Calculated properties

Crystal, Symmetry, System, Method, Remark, Result, expt.
weberite (Na₂MgAlF₇), -, -, r2SCAN meta-GGA, -, theoretical energy gap 7.83 eV, -
Pa1 Pd3 Se4, P4₂/mmc, -, r²SCAN+rVV10, the magnetic order is undecided, net magnetization 0.00 μ_B/atom, -
B1 Mn1 W1, Pnma, (112) facet, r2SCAN meta-GGA, -, specific surface energy 3.22 J/m^2, -
Na₂Y(CO₃)₂(OH), C2/c, -, r2SCAN meta-GGA, -, enthalpy of formation -2.14 eV per atom, -
thortveitite-type Cd₂As₂O₇, -, -, HSE06 hybrid DFT, -, theoretical energy gap 3.70 eV, -
Eu3 Na2, C2/m, -, r²SCAN+rVV10, -, mass per unit volume 4.12 g/cc; cohesive energy 1.85 eV per atom; Fermi-level density of states 0.809 per eV per atom, -
Sr2TeF2, I4/mmm, F vacancy, "r²SCAN+rVV10, against HSE06's band edges", -, donor level below the CBM 1.73 eV; acceptor level position above Ev 2.94 eV; energy separation between the deepest defect level and the nearest band edge 1.44 eV, -
Cd recoil in GaSb under −1.5% strain, -, -, VASP (LDA), -, atomic displacement threshold energy (Ed) 6.54 eV; threshold electron beam energy for displacement damage 266 keV; formation energy E_f of the Frenkel pair 2.59 eV; barrier height for the return path 0.275 eV, -
In1 Ni6 Y2, I4₁/amd, -, r2SCAN meta-GGA, -, enthalpy of formation -0.35 eV per atom, -
C2 N1 Ta6, P3̄1m, (101̄0) facet, r2SCAN meta-GGA, -, specific surface energy 3.22 J/m^2, -
4H-Ag, -, (101̄1) facet, r2SCAN meta-GGA, -, specific surface energy 0.98 J/m^2, Ag (Fm-3m): mean surface energy = 1.14 J/m²
SrCa2(O2)3, C2/c, -, r²SCAN+rVV10, -, V/N 13.2 Å^3/atom, -
Cl2 F1 Ge1 Tl1, P2₁/m, -, HSE06 hybrid DFT, -, theoretical min. direct gap 3.79 eV, -
Ni1 S4 V2, C2/m, -, r2SCAN meta-GGA, -, mass per unit volume 4.26 g/cc; E_hull (compound itself excluded from the hull) 10 meV/atom; cohesive energy 4.71 eV per atom; Fermi-level density of states 0.22 per eV per atom, -
Ba1 Cu5 S4, I4̄m2, "element: Cu, temperature: 600, vacancies: 0", "PET-MAD, by classical dynamics", -, Arrhenius activation energy of Cu diffusivity in the defect-free lattice from MD with a universal interatomic potential 0.25 eV, -
Ge1 N1 O1 Tl1, Pca2₁, (010) facet, r²SCAN+rVV10, -, semilocal IP 5.31 eV; electron affinity Eea calculated with a semilocal XC functional 2.34 eV, -
Zr5Sn2Si, Cmcm, interstitial H, r2SCAN meta-GGA, -, single-atom hydrogen binding energy in the host 0.51 eV; volume change on inserting one H atom -0.8 Å3; change in the cell's net magnetic moment due to a single hydrogen interstitial 0.00 μB, -
LiSrPtSb, F-43m, -, "PBEsol, harmonic", -, "lowest Γ-point optical phonon frequency (PBEsol, negative if imaginary) 53 1/cm; highest Γ-point phonon frequency without LO-TO splitting (PBEsol) 262 1/cm; PBEsol frequency of the softest cell-doubling mode (negative values denote imaginary modes) -20 1/cm; most negative phonon frequency (PBEsol, 0 if no imaginary modes) -30 1/cm; PBEsol highest phonon frequency ω_max 282 1/cm", -
Bi2 Ca3 O12 Pb2, R3̄, (0001) facet, r²SCAN+rVV10, -, semilocal IP 7.76 eV; electron affinity Eea calculated with a semilocal XC functional 6.01 eV, -
ordered AgBr₀.₂₅Cl₀.₇₅, Pm3̄m, "ion: Ag, by: vacancy, directions: 3", "r²SCAN+rVV10 (on a learned potential's structures, which DFT didn't relax again where its forces were small, with any size correction from that potential's own relaxations)", -, silver vacancy migration energy for three-dimensional diffusion 0.26 eV, -
A-La₂O₃, -, (011̄1) facet, r2SCAN meta-GGA, -, specific surface energy 0.76 J/m^2, -
Cu1 S2 Zn1, P4̄m2, (116) facet, r2SCAN meta-GGA, -, specific surface energy 0.54 J/m^2, -
"GaAs alloyed with 25% GaP, C-doped to 10^19.25 cm⁻³ and grown at 725 °C with an anion share of 0", -, -, VASP (PBEsol with hybrid band edges), -, log10 of the p-type carrier density in 1/cm³ 18.53; thermal ionisation energy of the acceptor 0.0252 eV; log10 of the number of compensating elementary charges per cm³ 18.68; supersaturation in energy terms 1.32 eV, -
polydymite (Ni₃S₄), -, -, DFT (PBE), -, enthalpy of formation -0.39 eV per atom, formation enthalpy = -301.11 kJ/mol (298 K)